First-principles data

Formula, Symmetry, Theory, DOS(EF) [per eV per atom]
HfCu₄Al₈, I4/mmm, r²SCAN, 0.27